Simulation summary

Formula  Case  Theory  Remark  ⁶⁷Zn quadrupole coupling constant (C_Q) [MHz]  ηQ
low-density amorphous structure of InGaZnO₄ at 4.75 grams per cubic centimetre  Zn atom (bonded to 4 O; 3.38 Å from the defect) at an O vacancy holding one H (charge +1; as H on metal; the missing O was bonded to 3 In; nearest metals In at 1.9 Å, In at 2.1 Å, In at 2.1 Å, Zn at 3.2 Å and Zn at 3.4 Å)  r²SCAN  such values missed their lab check; a learned potential made the glass  36.5  0.84